DFT results

NbRu2Al in Fm-3m, Mo on the Al site, 1 in 8 by revTPSS (remark: doubtful: it includes the strain energy of another functional's geometry) => substitutional energy 2.88 eV
cubic SrSi2, As on the Si site, 1 in 16 by PET-OMat-S+D3(BJ) (machine-learned potential) => substitutional energy -0.11 eV
Mn2SnS4 in Cmmm, N on the S site (5-fold site), 1 in 16 by BLYP (remark: doubtful: it includes the strain energy of another functional's geometry) => substitutional energy 1.90 eV
Hf3ZrO8 in I-42m, Sc substituting for Zr, 1 in 5 by HSE06 (remark: doubtful: it includes the strain energy of another functional's geometry) => substitutional energy 3.67 eV